DFT (r2SCAN) predicts that O interstitial at the asymmetric Σ75 (3 -4 0)/(2 -11 10) grain boundary in fcc Ir (misorientation 52.2°) (site no. 42 of 132 in order of increasing energy from a machine-learning potential, 0.9 solutes per nm²) has a minimum O-Ir distance of 1.97 Å, a net atomic charge of the O solute from Bader analysis of -0.93 e and a volume of the Voronoi polyhedron around the O solute of 11.4 Å3.